Simulation summary

Compound, Space group, Functional, Result
Cu4 Mg1 O12 Ta3, "R3, #146", r2SCAN+U, "maximum local moment m_max 0.69 Bohr magnetons; magnetisation μ0M 0.00 T; lowest energy among non-FM spin configurations, referenced to FM -6 meV per magnetic atom"
Re1 Si4 Ta1, "F222, #22", HSE06, E_form -0.36 eV/atom
Al1 O4 Sb1, "I4₁md, #109", r2SCAN, magnetic moment per atom 0.00 μB per atom
(041)-oriented Nb1 P2 surface, "Cmc2₁, #36", r2SCAN, surface formation energy 1.47 J/m^2